Crystal & Space group & Functional & Intrinsic electron or hole concentration at 300 K [cm^-3] & Intrinsic electron or hole concentration at 600 K [cm^-3] & Intrinsic electron or hole concentration at 900 K [cm^-3] \\
\hline
Sb2TeSe2 & R3m & HSE06 + SOC & 8.4e+15 & 6.1e+17 & 4.3e+18 \\